Compound, Symmetry, System, expt., Method, Remark, Result
tetragonal sodium lanthanum titanate, #123, -, -, SevenNet-l3i5 (machine-learned potential), -, volume 12.0 Å³ per atom
hexagonal V4ZnAlC2, #187, uniaxially strained by +3% along [1-100], -, r2SCAN+D3(BJ), -, "density of states within about 0.2 eV of the Fermi level 0.586 states/eV per atom; energy relative to the unstrained cell 9.683 meV/atom; uniaxial stress, positive in tension 8.889 GPa"
baddeleyite-type titanium(IV) oxide, #14, -, "TiO2 (rutile, P42/mnm): formation enthalpy -944 kJ/mol (298 K)", revTPSS, doubtful: it includes the strain energy of another functional's geometry, energy of formation -2.98 eV per atom
monoclinic In2Ga4Te5Se, #8, biaxially strained by +1.5% in the (010) plane, -, HSE06+D3, -, calculated band gap 1.59 eV
CuMnO2, P-1, -2% uniaxial strain along [100], -, hybrid DFT (HSE06), -, calculated band gap 2.14 eV
tetragonal TaCo4, #87, -, -, SOGGA11, doubtful: it relaxed to a cell whose proportions differ from the given one's by over 8%, net moment 0.79 μB per atom
Au8Zn2Al, C2/m, -, -, mTASK, -, calculated band gap 0.00 eV
cubic MgTaCu4, #216, biaxially strained by -0.75% in the (001) plane, -, optB88-vdW, -, calculated band gap 0.00 eV